Y2PdGe [P21/m], (100) surface, 10.8 Å film
functional: optB88-vdW
WF: 3.2 eV

Ta5Ru [C2/m], (100) surface, 9.7 Å film
functional: optB86b-vdW
WF: 4.2 eV

TaNb2O6(0 0 1) slab [P42/mnm, #136], 8.7 Å film
functional: PBEsol
WF: 3.4 eV

HfMoGe [Pnma], (100) surface, 10.4 Å film
functional: HSE12s
WF: 3.1 eV

Ni4InSn6(0 0 1) slab [I-42m, #121], 4.7 Å film
functional: HSE06
WF: 4.4 eV

RuPt(1 1 0) slab [P4/nmm, #129], 3.8 Å film
functional: WC
WF: 5.2 eV

AgCu2 [I4/mmm], (110) surface, 5.7 Å film
functional: HSE06
WF: 4.4 eV

Cs4PtO4, thin (010)-oriented layer, about 13 Å thick (on the ordered crystal's own axes), with S for the outermost O
functional: PBEsol
WF: 3.6 eV

Au7Ag6 [R-3m], (10-11) surface, 4.6 Å film
functional: PBEsol
remark: doubtful
WF: 5.0 eV

TiPd(1 1 0) slab [P4/mmm, #123], 9.9 Å film
functional: HSE06
WF: 4.0 eV

V5Cu(0 1 0) slab [Cmmm, #65], 12.0 Å film
functional: HSE06
WF: 4.6 eV

PdNiCu2(11-20) slab [R-3m, #166], 6.5 Å film
functional: v2-sregTM
remark: doubtful
WF: 4.7 eV

W2S3Te [Cm, #8], 2D sheet, 3 layers
functional: r2SCAN+D3(BJ)
remark: doubtful
WF: 5.9 eV

PtZn3(1 0 0) slab [I4/mmm, #139], 9.3 Å film
functional: r2SCAN+SOC
WF: 4.5 eV

Ba2Pt(11-20) slab [R-3m, #166], 9.0 Å film
functional: HSE06
WF: 2.3 eV

Mg5Rh6Te(0 1 0) slab [Cmmm, #65], 6.6 Å film
functional: BEEF-vdW
WF: 4.4 eV

Ru6Pt(10-11) slab [R-3m, #166], 9.3 Å film
functional: SCAN+rVV10
WF: 4.8 eV

Pd8AuIn2(0 0 1) slab [C2/m, #12], 6.0 Å film
functional: r2SCAN
WF: 4.4 eV

VCo3(3 1 1) slab [Pm-3m, #221], 5.2 Å film
functional: PBEsol
remark: doubtful
WF: 4.5 eV

Y2NBi, thin (100)-oriented layer, about 11 Å thick (on the ordered crystal's own axes), with La for the outermost Y
functional: PBEsol
WF: 3.0 eV

Ca3IrAl3Si2, thin (10-10)-oriented layer, about 12 Å thick (on the ordered crystal's own axes), with Sr for the outermost Ca
functional: HSEsol+SOC
WF: 2.5 eV

Ni2AgCuAl6 [P3m1], (11-20) surface, 8.2 Å film
functional: HSE06
WF: 4.6 eV

Zr2O(11-20) slab [P-3m1, #164], 6.5 Å film
functional: r2SCAN
WF: 2.9 eV

Sr2PdGa3 [P-6m2], (11-20) surface, 8.7 Å film
functional: r2SCAN-L
WF: 3.3 eV